Computed values

When SrAc2P2 (space group No. 129) is calculated with r²SCAN, the max. atomic moment is 0.02 μ_B, the Js is 0.02 T, the modulus of the electron spin polarization P(EF) is 10 % and the ferromagnetic stabilization energy relative to the lowest competing magnetic order is 43.9 meV per magnetic atom. When ZrI2Cl2 (space group No. 10) is calculated with PBE, the calculated minimum vertical gap between the valence and conduction bands is 0.37 eV. We ran r²SCAN on Sc2Pt2In (space group No. 71) and found that its volume per atom is 19.3 Å³ per atom. When GdCoSi3 (space group No. 221) is calculated with r²SCAN, the volume per atom is 17.4 Å³ per atom.